Simulation summary

[r2SCAN with HSE06 band edges] Y₆WO₁₂ (R3̄, rhombohedral), carbon atom occupying an oxygen lattice site (C_{O}), 18f lattice site located at 0.04, 0.18, 0.89 (remark: further charges may be stable): ε(+4/-2) − Ev = 2.75 eV, Ec − ε(+4/-2) = 1.79 eV
[r2SCAN with HSE06 band edges] Ti₃GeO₈ (C222, orthorhombic), titanium interstitial (Tiᵢ) (remark: further charges may be stable): number of unpaired electrons (q = +4) = 0.00, number of unpaired electrons (q = +3) = 1, number of unpaired electrons (q = +2) = 0.00
[r2SCAN with HSE06 band edges] strontium metaborate (Pbcn, orthorhombic), silicon atom occupying a boron lattice site (Si_{B}), in the growth environment that most promotes this defect: E_f(q = +1, EF = E_VBM) = -2.10 eV, E_f(q = 0, EF = E_VBM) = 2.57 eV, E_f(q = -1, EF = E_VBM) = 6.87 eV
[r2SCAN+rVV10] Bi₃SbTe₆ (R3̄m, rhombohedral): cell volume per atom = 34.5 A^3/atom
[HSE] disilicon dinitride oxide (Cmc2₁, orthorhombic), vanadium atom occupying a silicon lattice site: 300 K emission peak width (FWHM) for capture of a CBM electron by the 0 charge state = 0.80 eV
[r²SCAN] SmCoGa₅ (101) surface (P4/mmm, tetragonal), top layer Sm, then Ga: work function = 2.73 eV
[r2SCAN+U] Ca₅VO₆ (C2/m, monoclinic): energy above the ground-state hull = 28 meV per atom, theoretical density = 3.68 g/cm^3
[HSE] Gd₄GeO₈ (010) surface (Pnma, orthorhombic), top layer a half-occupied layer of O, then a half-occupied layer of Gd, a half-occupied layer of Gd, a half-occupied layer of O and O, from the bulk band edges: EA = 0.61 eV
[HSE] CsErZnSe₃ (Cmcm, orthorhombic), cesium-on-erbium antisite (Cs_{Er}) (remark: further charges may be stable; 4f levels left out): ε(0/-2) − Ev = 1.00 eV, Ec − ε(0/-2) = 2.05 eV
[r2SCAN+rVV10] HgSTe (Te fraction 0.381) (P3₂21, trigonal), configurationally random alloy: cell volume per atom = 26.9 A^3/atom
[r2SCAN with HSE06 band edges] Li₆Ho(BO₃)₃ (P2₁/c, monoclinic), silicon atom occupying a boron lattice site (Si_{B}), 4e site at (0.06, 0.62, 0.69), most favorable growth conditions for the defect: E_f(q = +1, EF = E_VBM) = -2.29 eV, E_f(q = 0, EF = E_VBM) = 2.36 eV, E_f(q = -1, EF = E_VBM) = 6.75 eV
[HSE] Mg2Si2AsP3 (C2), V on Mg's site: ε(+1/0) − Ev = 0.79 eV, Ec − ε(+1/0) = 1.14 eV